With r2SCAN+rVV10, we obtain for a Si dangling bond (backed by three Si) near the interface of HfSiO4 on Si(001) (0.5 Å into the Si from interface 2, the lower (001) face of Si against HfSiO4, total charge 0, reaction: Si• + HCl → Si-Cl + H) (remark: one path at one site in one model; not checked against measurements) a reaction energy for infinitely separated reactants and products of 0.42 eV.
Calculations on a Ge dangling bond with mixed back-bonding (two Si, one Ge) near SiO2-covered relaxed Si0.75Ge0.25(001) (0.9 Å into the Si0.75Ge0.25 from interface 1, total charge 0, reaction: Ge• + HCl → Ge-Cl + H) with RPBE (remark: one path at one site in one model; an end point may not be fully relaxed; not checked against measurements) yield a reaction energy for infinitely separated reactants and products of 1.81 eV.
Calculations on a Ga dangling bond (backed by three N) near the interface of SiO2 on the polar faces of Al0.25Ga0.75N (0.6 Å into the Al0.25Ga0.75N from interface 1, the metal face, (0001), of Al0.25Ga0.75N against SiO2, total charge 0, reaction: Ga• + HCl → Ga-Cl + H) with r2SCAN+rVV10 (remark: one path at one site in one model; may include a change elsewhere in the stack; not checked against measurements) yield a reaction energy for infinitely separated reactants and products of -0.22 eV.